Calculated properties

Formula	Space group	Case	Theory	min[E_CB2(k) − E_CB1(k)] for k near the CBM (HSE06, up to 5 eV) [eV]
calcite-type BGaO3	-	-	DFT-HSE06	2.14
GaPSZn	No. 160	-	DFT-HSE06	0.21
Zn3BeSe4	P-43m	-	DFT-HSE06	0.73
B2BaS4	No. 9	-	DFT-HSE06	0.56
Ge3SeTe2	No. 156	-	DFT-HSE06	0.26
Mg2S3Zn	No. 36	-	DFT-HSE06	1.05
wurtzite-derived N2SiZn	-	-	DFT-HSE06	1.90
orthorhombic Ba2O4Si	-	-	DFT-HSE06	0.09
Ga2O8Si2Sr	No. 62	carriers: electrons	DFT-HSE06	1.76
AlGeTe3	R-3	carriers: electrons	DFT-HSE06	0.12
Sr3Ga2O6	R3	carriers: electrons	DFT-HSE06	1.89